{"compound": "NbMoSe₂Te₂", "space_group": "P6̄m2", "system": "Sb_{Nb} defect, on 1 of 4 sublattice sites", "method": "PBE", "remark": "doubtful: it includes the strain energy of another functional's geometry", "ΔE_sub [eV]": 3.2}
{"compound": "BiInSb4Te9", "space_group": "Cm", "system": "sheet, 2 layers", "method": "PBE+D3(BJ)", "average nearest-neighbor distance [Å]": 3.004, "separation of the outermost nuclei along the surface normal [Å]": 17.44, "mean interlayer d-spacing [Å]": 10.01}